Computed values

Q: What does r2SCAN meta-GGA give for Fe6HfSi6 (space group P6/mmm) (remark: metallic, and in good metals electrons carry most of the heat)?
A: The Pugh's ratio B/G is 1.44, the speed of longitudinal sound waves is 6.83 km s⁻¹, the shear-wave speed c_s is 4.10 km s⁻¹, the mean acoustic wave velocity is 4.54 km s⁻¹, the θ_Debye is 582 K and the minimum phonon thermal conductivity is 1.6 W/m-K.

Task: estimate the r2SCAN meta-GGA result for ordered Hf0.5Ti0.5Mn (space group P4/mmm) (remark: metallic, and in good metals electrons carry most of the heat).
Answer: Pugh's ratio B/G 1.96, speed of longitudinal sound waves 3.90 km s⁻¹, shear-wave speed c_s 2.15 km s⁻¹, mean acoustic wave velocity 2.40 km s⁻¹, θ_Debye 281 K and minimum phonon thermal conductivity 0.71 W/m-K

Task: estimate the r2SCAN meta-GGA result for RhNiLaSbP (space group P4/nmm) (remark: metallic, and in good metals electrons carry most of the heat).
Answer: Pugh's ratio B/G 2.13, speed of longitudinal sound waves 5.00 km s⁻¹, shear-wave speed c_s 2.69 km s⁻¹, mean acoustic wave velocity 3.00 km s⁻¹, θ_Debye 338 K and minimum phonon thermal conductivity 0.82 W/m-K

Task: estimate the r²SCAN+U+rVV10 result for CdI2-type cobaltous iodide.
Answer: Pugh's ratio B/G 1.84, speed of longitudinal sound waves 2.62 km s⁻¹, shear-wave speed c_s 1.47 km s⁻¹, mean acoustic wave velocity 1.64 km s⁻¹, θ_Debye 155 K and minimum phonon thermal conductivity 0.31 W/m-K

Q: What does r2SCAN meta-GGA give for Li2BeGeS4 (space group I-4)?
A: The Pugh's ratio B/G is 1.91, the speed of longitudinal sound waves is 5.88 km s⁻¹, the shear-wave speed c_s is 3.27 km s⁻¹, the mean acoustic wave velocity is 3.64 km s⁻¹, the θ_Debye is 410 K and the minimum phonon thermal conductivity is 0.99 W/m-K.

Task: estimate the r²SCAN+U result for CsCe2Br7 (space group Pnma).
Answer: Pugh's ratio B/G 2.43, speed of longitudinal sound waves 2.20 km s⁻¹, shear-wave speed c_s 1.13 km s⁻¹, mean acoustic wave velocity 1.27 km s⁻¹, θ_Debye 113 K and minimum phonon thermal conductivity 0.22 W/m-K

Task: estimate the r2SCAN meta-GGA result for Al3Ir4Mn (space group I4/mmm) (remark: metallic, and in good metals electrons carry most of the heat).
Answer: Pugh's ratio B/G 1.84, speed of longitudinal sound waves 5.51 km s⁻¹, shear-wave speed c_s 3.09 km s⁻¹, mean acoustic wave velocity 3.44 km s⁻¹, θ_Debye 430 K and minimum phonon thermal conductivity 1.1 W/m-K

Task: estimate the r²SCAN+rVV10 result for TiMnS4 (space group P2/m).
Answer: Pugh's ratio B/G 1.43, speed of longitudinal sound waves 4.69 km s⁻¹, shear-wave speed c_s 2.82 km s⁻¹, mean acoustic wave velocity 3.12 km s⁻¹, θ_Debye 349 K and minimum phonon thermal conductivity 0.81 W/m-K

Task: estimate the r²SCAN+rVV10 result for Sr8Sb5Te (space group I-4) (remark: metallic, and in good metals electrons carry most of the heat).
Answer: Pugh's ratio B/G 1.75, speed of longitudinal sound waves 3.63 km s⁻¹, shear-wave speed c_s 2.07 km s⁻¹, mean acoustic wave velocity 2.30 km s⁻¹, θ_Debye 209 K and minimum phonon thermal conductivity 0.40 W/m-K

Task: estimate the r²SCAN+rVV10 result for CaIn2Te4 (space group I422).
Answer: Pugh's ratio B/G 2.67, speed of longitudinal sound waves 2.83 km s⁻¹, shear-wave speed c_s 1.41 km s⁻¹, mean acoustic wave velocity 1.59 km s⁻¹, θ_Debye 146 K and minimum phonon thermal conductivity 0.30 W/m-K

Task: estimate the r2SCAN meta-GGA result for AgCu3Sc2 (space group P4mm) (remark: metallic, and in good metals electrons carry most of the heat).
Answer: Pugh's ratio B/G 2.47, speed of longitudinal sound waves 4.94 km s⁻¹, shear-wave speed c_s 2.53 km s⁻¹, mean acoustic wave velocity 2.84 km s⁻¹, θ_Debye 337 K and minimum phonon thermal conductivity 0.88 W/m-K

Task: estimate the r²SCAN+rVV10 result for C6H4CaN2O5 (space group P2_1/c).
Answer: Pugh's ratio B/G 2.46, speed of longitudinal sound waves 4.90 km s⁻¹, shear-wave speed c_s 2.51 km s⁻¹, mean acoustic wave velocity 2.82 km s⁻¹, θ_Debye 381 K and minimum phonon thermal conductivity 1.1 W/m-K

Task: estimate the r2SCAN meta-GGA result for Cu2RuHf3 (space group P4/mmm) (remark: metallic, and in good metals electrons carry most of the heat).
Answer: Pugh's ratio B/G 2.48, speed of longitudinal sound waves 4.40 km s⁻¹, shear-wave speed c_s 2.26 km s⁻¹, mean acoustic wave velocity 2.53 km s⁻¹, θ_Debye 294 K and minimum phonon thermal conductivity 0.76 W/m-K

Task: estimate the r2SCAN meta-GGA result for W2La2N5 (space group P4/mmm) (remark: metallic, and in good metals electrons carry most of the heat).
Answer: Pugh's ratio B/G 1.85, speed of longitudinal sound waves 6.14 km s⁻¹, shear-wave speed c_s 3.44 km s⁻¹, mean acoustic wave velocity 3.83 km s⁻¹, θ_Debye 478 K and minimum phonon thermal conductivity 1.3 W/m-K

Q: What does r2SCAN meta-GGA give for HfTa2Fe3 (space group P4/mmm) (remark: metallic, and in good metals electrons carry most of the heat)?
A: The Pugh's ratio B/G is 2.53, the speed of longitudinal sound waves is 4.65 km s⁻¹, the shear-wave speed c_s is 2.36 km s⁻¹, the mean acoustic wave velocity is 2.65 km s⁻¹, the θ_Debye is 321 K and the minimum phonon thermal conductivity is 0.87 W/m-K.

Task: estimate the r2SCAN meta-GGA result for Au2CuBa2 (space group C2/m) (remark: metallic, and in good metals electrons carry most of the heat).
Answer: Pugh's ratio B/G 2.40, speed of longitudinal sound waves 2.70 km s⁻¹, shear-wave speed c_s 1.40 km s⁻¹, mean acoustic wave velocity 1.57 km s⁻¹, θ_Debye 151 K and minimum phonon thermal conductivity 0.32 W/m-K